Simulation summary

Calculations on the (110) face of orthorhombic Ba<sub>2</sub>AgO<sub>3</sub> (Immm) with r2SCAN+rVV10 yield a surface energy of 0.7 J/m2.
With r²SCAN, we obtain for Ba7Sr6Hg(O2)14 (P-1) a shear modulus of 33 GPa and a Young's modulus of 85 GPa.
Calculations on monoclinic Cs<sub>2</sub>TiTe<sub>3</sub> (C2/m) with r2SCAN+rVV10 yield a formation energy of -1.1 eV/atom.
With r²SCAN, we obtain for rhombohedral Ba<sub>2</sub>Pt<sub>3</sub>Ag<sub>8</sub>Cd<sub>6</sub> (R-3m) a volume of 21 Å³/atom.
Calculations on cubic MgMo<sub>3</sub>C<sub>3</sub> (Pm-3m) with r²SCAN yield a density of 7.31 g/cm³, an energy above competing phases of 360 meV/atom, a cohesive energy of 5.70 eV/atom and a states at Fermi level of 0.35 per eV per atom.
With derived from a search for surface states (r2SCAN), we obtain for orthorhombic BeGaAl<sub>2</sub>GeN<sub>5</sub> (Cmc2<sub>1</sub>) a share of the crystal's semilocal gap that the face keeps of 100 %.
Calculations on monoclinic lead metaborate (PbB<sub>2</sub>O<sub>4</sub>) (P2/c) with HSE yield a theoretical band gap of 4.7 eV.
Calculations on In2GeS2 (P-3m1) with optB86b-vdW yield a formation energy of -0.4 eV/atom.
With r2SCAN+rVV10, we obtain for monoclinic AgCuReCl<sub>6</sub> (P2<sub>1</sub>) a density of 4.67 g/cm³, an energy above competing phases of 33 meV/atom and a cohesive energy of 3.37 eV/atom.
Calculations on Cu in dilute solid solution in cubic Co<sub>7</sub>Al (Fm-3m) with r²SCAN yield a heat of solution of Cu of 0.29 eV, a heat of solution of Cu at saturation of 0.29 eV, a change of volume by one atom of Cu of -1.3 Å³ and an excess of the heat at saturation over that from the element of 0.00 eV.
Calculations on trigonal Be<sub>3</sub>AlN<sub>3</sub> (P-31m) with HSE yield a theoretical band gap of 5.1 eV.
Calculations on tetragonal Ca<sub>3</sub>Ge<sub>2</sub> (P4/mbm) with r²SCAN yield a density of 3.29 g/cm³, an energy above competing phases of 79 meV/atom, a cohesive energy of 3.47 eV/atom and a states at Fermi level of 0.48 per eV per atom.
Calculations on trigonal CsAgZn<sub>12</sub>Al<sub>2</sub> (P321) with r2SCAN+rVV10 yield a volume of 18 Å³/atom.
With r²SCAN, we obtain for monoclinic KW<sub>7</sub>Si<sub>6</sub>N<sub>18</sub> (C2/m) a bulk modulus of 115 GPa.
Calculations on orthorhombic PbTi<sub>12</sub>Ge<sub>11</sub>O<sub>48</sub> (Cmmm) with r²SCAN yield a formation energy of -2.5 eV/atom.
Calculations on orthorhombic Ni<sub>5</sub>V<sub>2</sub>O<sub>8</sub> (Immm) with r2SCAN+U yield a formation energy of -1.6 eV/atom.
With r²SCAN, we obtain for WMgCaBaO6 (P1, No. 1) a bulk modulus of 140 GPa.
With r²SCAN, we obtain for a neutral N vacancy defect (Vac<sub>N</sub>) in hexagonal HfZrN<sub>2</sub> (P6<sub>3</sub>/mmc) (N-rich) a formation energy of 3.8 eV.
Calculations on triclinic CrV<sub>2</sub>W<sub>3</sub>O<sub>17</sub> (P1) with r2SCAN+rVV10 yield a formation energy of -2.2 eV/atom.
Calculations on Sn2SiSe4 (P212121) with r2SCAN+rVV10 yield a density of 4.89 g/cm³, an energy above competing phases of 30 meV/atom and a cohesive energy of 3.66 eV/atom.
Calculations on MgZnGa2Al2Te2Se6 (P1) with the study of doping limits (r2SCAN+rVV10, against HSE06's band edges) yield a p-type doping limit above the valence-band top of 0.98 eV, a n-type doping limit below the conduction-band bottom of 0.93 eV and a lower doping limit of 0.93 eV.
With r2SCAN+rVV10, we obtain for orthorhombic Ga<sub>4</sub>AlN<sub>5</sub> (Cmc2<sub>1</sub>) a bulk modulus of 203 GPa.
Calculations on tetragonal TlCu<sub>4</sub>S<sub>3</sub> (P4/mmm) with r²SCAN yield a formation energy of -0.3 eV/atom.
Calculations on tetragonal Rh<sub>2</sub>InP<sub>2</sub> (I4/mmm) with r2SCAN+rVV10 yield a magnetic moment of 0.0 μB/atom.